Calculated properties

- cubic ZrO2 in Fm-3m, cubic: r2SCAN meta-GGA formation energy -3.69 eV/atom [measured: ZrO2 (baddeleyite, P21/c): formation enthalpy = -1100.6 kJ/mol, or -3.8022 eV/atom (298 K)]
- NaAgBr2 in P4/mmm, tetragonal: BLYP formation energy -1.15 eV/atom
- Li2NiCo3O8 in R3m, rhombohedral: PET-OMat-S (machine-learned potential) volume 9.6 Å³/atom
- BaSrZr2O6 in Pmm2, orthorhombic: GGA-PBE computed smallest direct gap 3.451 eV
- FePdNi in Imm2, orthorhombic, -3% uniaxial strain along [010]: MACE-MPA-0 (machine-learned potential) volume 13.0 Å³/atom
- Mg2GeSnO6 in Cc, monoclinic, +1.5% biaxial strain in the (100) plane: r2SCAN+D3(BJ) hole mass (harmonic mean over directions) 4.529 m_e
- LaPt5 in P6/mmm, -0.8% uniaxial strain along [1-100]: GGA-PBEsol (remark: doubtful) density of states within about 0.2 eV of the Fermi level 0.714 states/eV per atom
- SrZrO3 in P4/mmm, on the lattice of SrRuO3: GGA-PBE mean distance to the nearest neighbour 2.142 Å, mean distance from the Zr site to its 6 nearest neighbours 1.984 Å